r²SCAN on r²SCAN+rVV10 geometries predicts that the reaction Si-Si + HCl → Si-Cl + H-Si of one molecule with one Si-Si bond in hydrogenated a-Si containing 10 atomic percent hydrogen (represented by H12Si108) (at one 2.43 Å bond picked for a low product, with the attacked Si bonded to 4 Si, and the leaving Si to 4 Si at angles of 62°, 91° and 119° to the bond) (remark: the same calculation in r2SCAN+rVV10 missed its lab check on reaction energies; a learned potential made the glass; some cells of the glass have a lower form; the molecule falls apart with no barrier) has a reaction energy (from the free gas and the empty glass, negative if favourable) of -1.48 eV.
rev-vdW-DF2 predicts that the band of the Si-H stretch of SiH bonded to three Si (2 modes per cell) beside the reacting site before the step SiH2Cl2(g) → SiH2Cl* + Cl* (at two bonded surface atoms (bare Ge and bare Ge)) on Si(110) covered with hydrogen except at the reacting site (1.3 nm² cell) has a harmonic wavenumber (intensity-weighted mean) of 2064 cm-1.
harmonic transition-state theory on optB88-vdW//rev-vdW-DF2 predicts that the reaction Rh(C2H4)2(Cp)* + O* → Rh(C2H4)2* + cyclo[CH(O)CHCHCHCH]* on Rh(100) (remark: the same calculation in rev-vdW-DF2 missed its lab check on barriers; an adsorbate's ring lies on the surface, and has nearly left its metal; the saddle is only one stage's, and another may be higher; DFT didn't follow the whole path) has a log10 of the forward rate constant in s⁻¹ (200 °C, per site at unit coverages) of -1.2, a log10 of the forward rate constant in s⁻¹ (300 °C, per site at unit coverages) of 1.0 and a log10 of the forward rate constant in s⁻¹ (400 °C, per site at unit coverages) of 2.6.
r²SCAN+rVV10 gives the band of the scissor of CH2 bonded to C and Ru (one mode per cell) at the reacting site after the step Pt(MeCp)Me3 → C9H15Pt* + H* (Pt(MeCp)Me3 dissociates at a C-H bond of the ring's methyl) on Ru(0001) surface with a (2×2) overlayer of O in hcp hollows at 0.25 ML coverage (1.0 nm² cell) (remark: not checked against measurements; the product may have lower forms) an infrared intensity (per cell, field normal to the surface) of 3.7 km/mol.
PBEsol ΔSCF on r²SCAN+rVV10 geometries predicts that a Cl atom (bonded to Si of the surface) of reacted SiCl4 (split into Cl3Si (on C and Si) and Cl (on Si)) on clean 4H-SiC (11-20) (coverage 0.93 per nm²) (remark: not checked against measurements; other products may be lower) has a core-level Cl 2p3/2 binding-energy shift (relative to Cl bonded to Si in gaseous SiCl4) of -2.46 eV.
transition-state theory with Eckart tunneling on ωB97M-V//ωB97X-D3(BJ) predicts that the gas-phase formation of SiHBrCl2 and H2 from SiH2Cl2 and HBr by protonolysis (remark: this method missed its lab check on rates) has a log10 of the rate constant in cm³ molecule⁻¹ s⁻¹ (100 °C, high-pressure limit) of -34.4, a log10 of the rate constant in cm³ molecule⁻¹ s⁻¹ (200 °C, high-pressure limit) of -29.8, a log10 of the rate constant in cm³ molecule⁻¹ s⁻¹ (300 °C, high-pressure limit) of -26.8 and a log10 of the rate constant in cm³ molecule⁻¹ s⁻¹ (400 °C, high-pressure limit) of -24.7.
r²SCAN on r²SCAN+rVV10 geometries gives reacted CO (turned into C2H3O (with CH3 from the slab, on Si)) on amorphous SiO2 bearing 2.1 trimethylsiloxy (OSiMe3) groups and 2.1 OH per nm² (coverage 0.69 per nm²) (remark: one small patch, and a learned potential made the glass; the surface is metastable, as it has a lower form; other products may be lower) a shift of the vacuum level by the adsorbate (relative to the adsorbate-free surface) of 0.42 eV.
PBEsol gives anatase TiO2 with 1 Er for Ti and 1 interstitial H in 16 formula units (lowest arrangement found, stress-free, space group Pm, the ideal anatase cell's axes a ≤ b, single domain at 0 K and fixed strain) (remark: the same calculation in r2SCAN+rVV10 missed its lab check) a permittivity between fields of ±1 MV/cm (along a) of 59.1, a polarization induced by 1 MV/cm (along a) of 5.14 μC/cm² and an energy density stored at 1 MV/cm (along a) of 2.54 J/cm³.